a-InGaZnO (In:Ga:Zn = 1:1:2), O atom (neighbours Ga at 1.90 Å (which has 4 O), Zn at 2.20 Å (4 O), In at 2.24 Å (6 O), In at 2.25 Å (5 O)), defect-free, melt-quenched sample 7, broadened by 1 eV, energy scale aligned to the experimental peak of ZnO by r2SCAN with half a core hole (remark: not checked against measurements; a learned potential made the glass) → O K-edge absorption intensity at the top of peak 1 of 2 (as a cross section) 1.36 Mb, maximum cross-section σ_max of O K-edge absorption peak 2 of 2 0.65 Mb
amorphous In-Ga-Zn oxide (In:Ga:Zn = 1:3:6), O atom (bonded to 1 In, 1 Ga and 2 Zn; 3.95 Å from the defect) at interstitial H (charge +1; as a hydroxyl; nearest metals Zn at 2.4 Å, Zn at 2.4 Å, Zn at 2.6 Å, Ga at 2.8 Å and Zn at 2.8 Å) by r2SCAN meta-GGA (remark: not checked against measurements; a learned potential made the glass; includes a lasting rearrangement of the glass; without the cell's charged background, about 0.2 eV higher per unit of positive charge; with the core hole its sign may differ) → initial-state O 1s core-level shift (CLS) from the mean O binding energy in the defect-free film 0.39 eV, change in the atom's initial-state O 1s binding energy on introducing the defect 0.24 eV
aminated monoclinic HfO2(001), with 3.8 bridging NH2 and 3.8 bridging OH per nm², band of the wag of NH2 bonded to two Hf (mixed with the twist of NH2 bonded to two Hf; 2 modes per cell) at the reacting site before the step N-H* + MoO2Cl2 → N-MoO2Cl* + HCl, 1.1 nm² cell by DFT (PBEsol) (remark: not checked against measurements; rough, from few k-points) → infrared intensity per cell, sum of the two in-plane polarizations 550 km/mol
diamond cubic Si (space group Fd-3m), Sb on Si's site next to a vacancy of Si, in its lowest form at each charge by r2SCAN meta-GGA (remark: the spin is unsure) → lowest principal elastic dipole moment at charge 0 (positive sign: defect expands the lattice) -15.2 eV, second-largest principal component of the elastic dipole tensor for charge state 0 (positive if the defect expands the lattice) -0.4 eV, P1 in the 0 charge state (elastic dipole principal values ordered P1 ≥ P2 ≥ P3, positive for dilatation of the crystal) 3.8 eV
amorphous In-Zn oxide (In:Zn = 5:1), O atom (bonded to 2 In and 2 Zn; 3.82 Å from the defect) at two interstitial H from a split H2 (charge 0; as one H on metal and a hydroxyl; the metals nearest to either H are In at 1.8 Å, Zn at 2.3 Å, In at 2.6 Å, In at 2.8 Å and In at 3.2 Å) by LAK on r2SCAN geometries (remark: such values missed their lab check; a learned potential made the glass) → ¹⁷O quadrupolar coupling constant C_Q 1.55 MHz
the aqueous oxidation of the Si-Si bond of Si(OH)2-Si on an edge of a ten-atom cage cut from silicon and capped with H, as on a (100) face (a cluster model of silicon) by H2O2 with F⁻, 3 further explicit waters, etchant at 1 mol/L, its parts already together, multistep oxidation by ωB97M-V/C-PCM//B3LYP-D4 (remark: this method missed its lab check; the change with temperature is unreliable) → log10 of the Eyring rate constant per bond (s⁻¹) at 80 °C and 1 M preassociated etchant 2.8
zinc-blende GaAs, Be-O pair (BeGa–OAs), charge -1, spin 1/2, about Cs symmetry, nucleus: As with 4 Ga at 2.46 Å, 6.21 Å from the atom with the most spin, mean of 2 alike by DD-PBE0 on HSE06 geometries (remark: this charge is never the stable one; rough, as it's sensitive to the k-mesh; the sign means little, as η is near 1) → CQ(⁷⁵As) -6.53 MHz
amorphous In-Ga-Zn oxide (In:Ga:Zn = 1:3:2), O atom (neighbours Ga at 1.93 Å (which has 5 O), Ga at 1.94 Å (5 O), Zn at 2.04 Å (5 O), In at 2.16 Å (5 O)), defect-free, quenched sample 7, 1 eV broadening, energy scale calibrated to ZnO's measured peak by LAK with a full core hole on r2SCAN geometries (remark: such values missed their lab check; a learned potential made the glass) → photon energy at which the O K-edge absorption cross section first reaches 0.25 Mb 532.53 eV, center of gravity of the O K-edge absorption from 528 to 548 eV 538.96 eV, 1st peak energy in O K-XANES (of 3 peaks) 534.9 eV, O K-edge photoabsorption peak location (no. 2 of 3) 539.9 eV, O K-edge absorption peak energy (3rd of 3 peaks) 542.7 eV